DFT results

The Be interstitial in diamond cubic silicon (Fd-3m, #227) (spin magnetic moments of 1 and 0 μB in charge states +1 and 0, respectively, metastable in charge state 0) was studied in DFT-r2SCAN, where its offset ΔQ of the potential energy curve minima for charge states +1 and 0 equals 0.67 amu^½ Å and its largest single-atom relaxation between charge states +1 and 0 equals 0.03 angstrom.